At the r2SCAN meta-GGA level, Rh3Cu6InSn2 (C2/m) (+1.5% shear strain between [010] and [100]) (remark: without LO-TO splitting) shows a highest-frequency Γ mode without LO–TO splitting of 234 cm-1.
At the DFT (PBEsol) level, B1 scandium monoselenide (+2% biaxial strain in the (001) plane, other dimensions held) (remark: without LO-TO splitting) shows a highest-frequency Γ mode without LO–TO splitting of 249 cm-1.